Simulation summary

aragonite-type lanthanum borate (gap: HSE06, wavelength: 589, thickness: 500) was studied in an independent-particle absorption spectrum (r²SCAN, shifted to HSE06's gap), where its Abbe no. equals 57.4.
LiMnF$_4$ (space group #1) (gap: HSE06, wavelength: 589, thickness: 500) was studied in an independent-particle absorption spectrum (r²SCAN+U, shifted to HSE06's gap), where its Abbe no. equals 35.8.
Cs2KMoF6 (space group Fm-3m) (gap: HSE06, wavelength: 589, thickness: 500) was studied in an independent-particle absorption spectrum (r²SCAN, shifted to HSE06's gap), where its Abbe no. equals 77.9.
Within an independent-particle absorption spectrum (r²SCAN, shifted to HSE06's gap), K$_2$Tl$_4$(CO$_3$)$_3$ (space group #8) (gap: HSE06, wavelength: 589, thickness: 500) is found to have an Abbe no. of 20.1.